Compound & Symmetry & Case & lab value & Functional & Remark & Work function [eV] \\
\hline
rock-salt ZrC & Fm-3m & (001) surface, 14.1 Å film & ZrC (Fm-3m): work function = 3.8 eV & optB88-vdW & - & 4.4 \\
GePtRuSi(001) surface & P21, #4 & slab thickness = 14.8 Å & - & r²SCAN & - & 4.4 \\
CuBiOTe & P4/nmm & (100) surface, 6.0 Å film & - & r²SCAN & - & 3.6 \\
AlIn6(100) surface & C2/m, #12 & slab thickness = 17.5 Å & - & rev-vdW-DF2 & - & 4.1 \\
body-centered cubic lithium(110) surface & - & slab thickness = 7.3 Å & Li (bcc, Im-3m): work function = 2.93 eV (298 K) & r²SCAN & - & 3.3 \\
Al3Rh(110) surface & P4/mmm, #123 & slab thickness = 6.0 Å & - & WC & - & 4.4 \\
CsCl-type CoSi & Pm-3m & (110) surface, 11.7 Å film & CoSi (P213): work function = 4.87 eV (polycrystal) & GGA-PBEsol & - & 4.9 \\
CN3Zr4(11-20) surface & R-3m, #166 & slab thickness = 8.2 Å & - & AM05 & - & 2.4 \\
HfN3Ti2(10-10) surface & P-3m1, #164 & slab thickness = 5.4 Å & - & GGA-PBE & - & 4.1 \\
cobalt(II) iodide (CoI2) & P-3m1, #164 & sheet, 4-layer slab & - & rev-vdW-DF2 & - & 4.8 \\
palladium monosilicide (PdSi) & P4/nmm, #129 & (001) face, slab thickness = 20.1 Å & - & GGA-PBEsol & - & 4.1 \\
RhB & P63/mmc & (10-10) surface, 5.8 Å film & - & GGA-PBEsol & - & 4.5 \\
L12 PdAu3 & Pm-3m & (111) surface, 7.1 Å film & - & vdW-DF2 & - & 5.4 \\
Al2CuRu(110) surface & Cmme, #67 & slab thickness = 4.3 Å & - & GGA-PBE & - & 4.6 \\
Ag2CuSn & P21/m & (100) surface, 14.6 Å film & - & GGA-PBEsol & - & 4.4 \\
LiNiP & - & (100) film, slab thickness of about 8 Å, surface indexed in the ordered cell & - & GGA-PBE & - & 4.3 \\
AlAuLaMg(110) surface & F-43m, #216 & slab thickness = 7.6 Å & - & revPBE & - & 3.1 \\
C4Mg3Ni(010) surface & Immm, #71 & slab thickness = 6.5 Å & - & GGA-PBEsol & - & 4.1 \\
Cu6Zn(11-20) surface & R-3m, #166 & slab thickness = 6.4 Å & - & GGA-PBEsol & - & 4.5 \\
Au2CuSn(110) surface & P4mm, #99 & slab thickness = 7.5 Å & - & GGA-PBE & - & 4.5 \\
lead (Pb) & - & (0001) film, roughly 12 angstroms thick & - & GGA-PBEsol & - & 3.8 \\
CN3Nb2V2(100) surface & Imm2, #44 & slab thickness = 4.3 Å & - & r²SCAN & doubtful: the cell isn't fully relaxed & 4.0 \\
NbO4Ti & - & (100) film, ~10 Å thick ({110} of the parent tetragonal lattice), outermost O replaced by Se & - & GGA-PBE & - & 5.1 \\
AlC2Zr(110) surface & P4/mmm, #123 & slab thickness = 6.8 Å & - & DFT-LDA & - & 4.6 \\